Calculated properties

| Compound | Case | Theory | Remark | (+1/0) charge transition level above the a-La<sub>2</sub>O<sub>3</sub> VBM [eV] |
|---|---|---|---|---|
| V_O defect in the interface region of a-La<sub>2</sub>O<sub>3</sub> on a-SiO<sub>2</sub> | 0.5 Å deep in a-La<sub>2</sub>O<sub>3</sub>, measured from interface 1 | HISS | one site in one model; the same calculation in HSE06 missed its lab check | 2.63 |